NiCo2Al [P21/m] by DFT-PBEsol -> mean bond length between the Al site and its 12 nearest neighbours 2.551 Å
Cu2AgAl [P2/m] by DFT-PBE -> mean bond length between the Al site and its 12 nearest neighbours 2.728 Å